DFT results

| Formula | Space group | System | Functional | Surface energy γ [J m⁻²] |
|---|---|---|---|---|
| BiSb₃Se₆ | P2₁/m | (201)-oriented surface | r2SCAN+rVV10 | 0.30 |
| Sc₂Ir₆B | Fm3̄m | (110)-oriented surface | PBEsol | 2.86 |